Simulation summary

When SrSI (P2₁/c) is calculated with rev-vdW-DF2, the formation energy is -1.6 eV/atom.
We ran r2SCAN on LiPa₉ (C2/m) and found that its formation energy is 0.0 eV/atom.
When Nb2TcRhAs2 (P21/m) is calculated with r2SCAN, the formation energy is -0.6 eV/atom.
We ran r2SCAN on CrVO4-type indium phosphate and found that its formation energy is -2.3 eV/atom.
When YIr (phase not stated) is measured, the formation enthalpy is -132 kJ/mol (298 K, high temperature calorimetry). When YIr (Cmcm) is calculated with r²SCAN+rVV10, the formation energy is -0.8 eV/atom.
We ran r²SCAN+rVV10 on zirconium thallium carbide MAX phase and found that its formation energy is -0.8 eV/atom.
When NaBa₂VO₅ (P2₁/m) is calculated with r2SCAN, the formation energy is -2.8 eV/atom.
We ran r2SCAN on AcUO₄ (P4/mmm) and found that its formation energy is -3.6 eV/atom.